Calculated properties

[r2SCAN] S3SnTa (Pnma): bulk modulus K = 27 GPa
[PBEsol] Hf3Al2Ge2 (Immm): bulk modulus K = 127 GPa
[r2SCAN] O4SiTh (I41/a): bulk modulus K = 205 GPa
[r2SCAN] Ir2SiY5 (I4/mcm): bulk modulus K = 74 GPa